We ran BEEF-vdW on rescaled rev-vdW-DF2 geometries on Sb_Ti defect at a depth of 4.5 Å in Si-terminated C49-TiSi₂(021) (axes a < c < b) (remark: the same calculation in rev-vdW-DF2 missed its lab check on pure metals; the real surface would probably be partly covered by its own adatoms; metastable, as a structure with a displaced host atom lies over 1 eV lower) and found that its substitution energy (Sb taken from gaseous SbH3 minus 3/2 H2, Ti returned to solid Ti) is 4.38 eV. We ran r²SCAN on the Ga_Zr–C_O complex in monoclinic zirconium oxide (P2₁/c) (charge -3, on the O site with 4 Zr at 2.15 to 2.27 Å, atom: Ga with 3 O at 1.90 to 2.06 Å and 1 C at 1.95 Å, part of the defect) and found that its Bader charge of Ga (ground state) is 1.70 e. We ran RPBE//rev-vdW-DF2 on the surface dissociation step CH₂CCH₂* + * → CH₂CCH* + H* on Hf/N-terminated HfN(100) (remark: not checked against measurements) and found that its reaction energy (each species adsorbed separately) is 0.09 eV. We ran HISS on a vacancy of Zn in zinc-blende ZnS (F-43m) (net spin 1 μB at charge +1 and 0 μB at charge 0) and found that its mass-weighted displacement ΔQ between the charge states (+1/0) is 3.70 amu^½ Å and its largest displacement of an atom between the charge states (+1/0) is 0.30 Å. We ran ωB97M-V/SMD//B3LYP-D4 on the third transition state in the aqueous oxidation of the Si-Ge bond of Si(OH)2-Ge on an edge of a ten-atom cage cut from silicon and capped with H, as on a (100) face, with Si elsewhere (a cluster model of SiGe) by H2O2 (3 further explicit waters, etchant at 1 mol/L, multistep oxidation; at this point: Ge-O forms, Si-Ge breaks, O-O breaks and 3 H transfers) and found that its Si-Ge Wiberg bond order (bond to the leaving group) is 0.60, its intrinsic atomic orbital charge on the central Si is 1.30 e and its intrinsic atomic orbital charge on the leaving Ge is -0.17 e. We ran ωB97M-V/SMD//B3LYP-D4 with no outer waters on [NbO(H₃SiO₄)₂(OH)(H₂O)₂]⁰(aq) (distorted octahedral, singlet, ligand bound by 2 O, protonated at O ×6; ligand, in any protonation state: silicate) and found that its HOMO energy is -10.999 eV, its LUMO energy (may be a diffuse state) is 0.444 eV, its continuum solvation energy is -222.8 kJ/mol and its dipole moment is 15.88 D. We ran RPBE//rev-vdW-DF2 on Mo(CH₂CHCHCH₂)₃* → Mo(CH₂CHCHCH₂)₂(CH₂CHCHCH)* + H* on Mo(110) precovered with 9.1 NH/nm² (cell cross-section 1.75 nm^2) (remark: the layer has a lower arrangement that the search missed; the barrier may be too low, as DFT didn't follow the whole path; any barrier to entering the layer is left out) and found that its energy of the transition state relative to the gas-phase reactant is 1.93 eV. When a C atom (bonded to 3 H and N; one of 10 alike) of intact adsorbed Ta(NMe2)5 on uncovered, distorted (100) face of TaN in its cubic phase (θ = 0.65 nm⁻²) is calculated with r2SCAN+rVV10 (remark: the thin slab distorts; the surface is metastable, as it has a lower form; partly dissociated, with a bond stretched by over 18%), the shortest bond length C-H is 1.09 Å, the longest bond length C-H is 1.10 Å, the bond length C-N is 1.47 Å and the height above the adsorbate-free surface's top heavy atom is 2.1 Å. We ran HSE on the In_Hf–Al_Hf complex in monoclinic hafnium dioxide (P2₁/c) (charge -1, spin 1/2, about C1 symmetry, nucleus: O with 3 Hf at 2.10 to 2.14 Å and 1 O at 2.15 Å, 2.15 Å from the atom with the most spin) (remark: this charge is never the stable one) and found that its isotropic ¹⁷O hyperfine coupling a is -71.4 MHz, its axial ¹⁷O hyperfine coupling b (A∥ = a + 2b) is -61.6 MHz, its quadrupole coupling eQVzz/h of ¹⁷O is -4.85 MHz, its field-gradient asymmetry η is 0.31, its net spin on the atom (in its Voronoi cell) is 0.369 electrons and its net s spin on the atom (in its PAW sphere) is 0.011 electrons. We ran rev-vdW-DF2 on the band of the Si-O stretch of O bonded to B and Si (mixed with the B-Cl stretch of Cl bonded to B; one mode per cell) at the reacting site after the step O-SiMe3* + BCl3 → O-BCl2* + SiMe3Cl (earlier: SiMe3(NMe2) binds at O-H and loses NMe2 as HNMe2) on (101)-oriented alpha-cristobalite SiO₂ with 4.9 Q3 Si-OH surface sites per nm² (supercell cross-section 1.6 nm²) (remark: the product may have lower forms) and found that its mean length of the stretching bonds is 1.653 Å. We ran r²SCAN on an O atom (bonded to 3 In and 1 Ga; 3.93 Å from the defect) at an O vacancy holding two H (charge 0; as two H on metals; the missing O was bonded to 3 In and 1 Ga; nearest metals In at 2.1 Å, Ga at 2.2 Å, In at 2.3 Å, In at 2.4 Å and In at 3.3 Å) in amorphous indium gallium oxide with an atomic In:Ga ratio of 3:1 (remark: not checked against measurements; a learned potential made the glass; with the core hole its sign may differ) and found that its initial-state O 1s binding-energy shift (relative to its element's mean in the defect-free film) is -0.10 eV and its initial-state O 1s binding-energy shift (relative to the same atom without the defect) is 0.11 eV. We ran r²SCAN on Nb substituting for Rh at the Σ5 (310)[001] symmetric tilt grain boundary in RhAl with the CsCl structure (areal solute density 1/0.84 nm⁻²) (remark: not checked against measurements) and found that its Rice-Wang change in the work of separation per solute atom (negative if embrittling) (solute at its most stable site on either fracture surface) is 0.56 eV, its change in the work of separation per area (solute at its most stable site on either fracture surface) is 0.11 J/m² and its free-surface segregation energy from a substitutional site in bulk RhAl (negative if bound) (solute at its most stable site on either fracture surface) is -1.23 eV. We ran r2SCAN+rVV10 on the band of the bend of NH bonded to two Si (the 3rd highest in wavenumber of 3 such; one mode per cell) at the reacting site after the step N-H* + HfBr4 → N-HfBr3* + HBr on β-Si3N4(0001) with 6.0 NH2 and 6.0 NH per nm² (1.5 nm² cell) (remark: the product may have lower forms) and found that its share of the named motion in the band is 59 %. When an F interstitial located at the Sigma 11 (113)[11̄0] symmetric tilt boundary in fluorite CoSi₂ (most stable interstitial site that displaces no host atom, one solute atom per 0.94 nm²) is calculated with r²SCAN (remark: not checked against measurements; it's nearly two separate defects in one place), the segregation energy from its most stable form, which pushes one Co off its site into an interstice, in bulk CoSi2 (negative if bound) is -1.57 eV. We ran r2SCAN+rVV10//rev-vdW-DF2 on the reaction Ru(CH2CHCHCH2)(PhEt)* → Ru(CH2CHCHCH)(PhEt)* + H* on Ru(0001) precovered with 0.6 PhEt per nm² (1.59 nm² cell, PhEt: ethylbenzene) (remark: the same calculation in rev-vdW-DF2 missed its lab check on clean surfaces' barriers; a bond is so stretched that an adsorbate may be little more than its pieces) and found that its activation barrier from the adsorbed reactant is 0.15 eV. We ran r2SCAN+rVV10 + transition-state theory with a kT/h prefactor on missing O atom near the interface of an Al₂SiO₅ film on GaN(0001) (2.4 Å into the amorphous Al2SiO5 from interface 1, the Ga face, (0001), of GaN against Al2SiO5, total charge 0, reaction: Si-Si + H2 → Si-H + H-Si) (remark: one path at one site in one model; not checked against measurements) and found that its log10 of the zero-point-corrected reverse rate per second (at 125 °C) is -16.2 and its log10 of the zero-point-corrected reverse rate per second (at 400 °C) is -4.1.